Simulation summary

At the r²SCAN+SOC level, the (110) surface of HfTi3 (P4/mmm) (8.5 Å film) shows an average DOS within approximately ±0.2 eV of the Fermi level of 1.400 states/eV per atom.
At the GGA-PBEsol level, the (001) surface of α-ZrSi (#62) (film thickness 10.6 Å) shows an average DOS within approximately ±0.2 eV of the Fermi level of 0.690 states/eV per atom.
According to WC, the (0001) surface of trigonal Ru2Ir (#164) (film thickness 13.2 Å) has an average DOS within approximately ±0.2 eV of the Fermi level of 1.162 states/eV per atom.
At the WC level, L12 Fe3Pt (Pm-3m) shows an average DOS within approximately ±0.2 eV of the Fermi level of 1.240 states/eV per atom, a Fermi-surface average of vF of 3.083 10⁵ m/s, a spin polarisation in the vicinity of the Fermi level of -24.25 % and a largest atomic spin magnetic moment of 2.461 μB. Experiment gives it an ordered moment of 2.7 μB (Cu3Au type, for Fe, 4.2 K, atomically ordered).
According to r²SCAN, the (110) surface of tetragonal LaPt2Si2 (#129) (film thickness 6.4 Å) has an average DOS within approximately ±0.2 eV of the Fermi level of 0.578 states/eV per atom.
At the GGA-PBE level, a thin film exposing the (001) face of CoPd (thickness ≈ 9 Å, indexed as {311} in the underlying cubic cell, Ir substituted for the outermost Pd) shows an average DOS within approximately ±0.2 eV of the Fermi level of 1.366 states/eV per atom, a spin polarisation in the vicinity of the Fermi level of -41.44 % and a largest atomic spin magnetic moment of 1.872 μB.
According to GGA-PBEsol, the (11-20) surface of FeCoSi4 (R-3m) (7.6 Å film) (remark: doubtful) has an average DOS within approximately ±0.2 eV of the Fermi level of 0.640 states/eV per atom.
At the DFT-LDA level, the (110) surface of tetragonal ScTaFeCo (#99) (film thickness 8.7 Å) shows an average DOS within approximately ±0.2 eV of the Fermi level of 0.788 states/eV per atom and a largest atomic spin magnetic moment of 0.000 μB.
At the revPBE level, the (100) surface of tetragonal Co2ZrSi2 (#139) (film thickness 7.4 Å) shows an average DOS within approximately ±0.2 eV of the Fermi level of 1.059 states/eV per atom.
According to revPBE+D3(BJ), fcc Cd has an average DOS within approximately ±0.2 eV of the Fermi level of 0.375 states/eV per atom.
According to LDA (VWN), CrVP2 (Imm2) has an average DOS within approximately ±0.2 eV of the Fermi level of 0.622 states/eV per atom and a Fermi-surface average of vF of 2.819 10⁵ m/s.
According to DFT-LDA, the (010) surface of orthorhombic FeNiB2 (#26) (film thickness 3.9 Å) (remark: doubtful) has an average DOS within approximately ±0.2 eV of the Fermi level of 1.129 states/eV per atom.
According to GGA-PBE, the (10-10) surface of NiAl (R-3m) (6.2 Å film) has an average DOS within approximately ±0.2 eV of the Fermi level of 0.623 states/eV per atom.
According to GGA-PBEsol, a (001) film of Cu3Al2 (about 10 Å thick ({103} on the underlying tetragonal axes), with In for the outermost Al) (remark: doubtful) has an average DOS within approximately ±0.2 eV of the Fermi level of 0.329 states/eV per atom.
At the GGA-PBEsol level, the (100) surface of AgAuPdSn (Pmn21) (7.0 Å film) shows an average DOS within approximately ±0.2 eV of the Fermi level of 0.475 states/eV per atom.
According to r²SCAN+rVV10, the (100) surface of orthorhombic CoPtGeSi (#31) (film thickness 8.7 Å) has an average DOS within approximately ±0.2 eV of the Fermi level of 0.519 states/eV per atom.
According to PW91, tetragonal Ta2NbRu3 (#123) has an average DOS within approximately ±0.2 eV of the Fermi level of 0.745 states/eV per atom.
According to GGA-PBEsol, the (111) surface of NiSi2 (Fm-3m) (12.4 Å film) has an average DOS within approximately ±0.2 eV of the Fermi level of 0.302 states/eV per atom.
According to revPBE+D3, trigonal Ga2InAsSb2 (#156) has an average DOS within approximately ±0.2 eV of the Fermi level of 0.068 states/eV per atom.
At the r²SCAN level, the (0001) surface of trigonal Au3Mg2 (#164) (film thickness 5.6 Å) (remark: doubtful) shows an average DOS within approximately ±0.2 eV of the Fermi level of 0.307 states/eV per atom.
According to r²SCAN, the (11-20) surface of WC-type NbN (#187) (film thickness 13.3 Å) has an average DOS within approximately ±0.2 eV of the Fermi level of 0.365 states/eV per atom.
At the LDA (VWN) level, the (11-20) surface of omega-Ti (film thickness 11.3 Å) shows an average DOS within approximately ±0.2 eV of the Fermi level of 1.427 states/eV per atom.
According to GGA-PBE, the (10-10) surface of hexagonal ZrN (#194) (film thickness 5.5 Å) has an average DOS within approximately ±0.2 eV of the Fermi level of 0.385 states/eV per atom.
According to DFT-LDA, the (11-20) surface of CoAg (P-6m2) (8.1 Å film) has an average DOS within approximately ±0.2 eV of the Fermi level of 1.112 states/eV per atom, a spin polarisation in the vicinity of the Fermi level of -67.76 % and a largest atomic spin magnetic moment of 1.768 μB.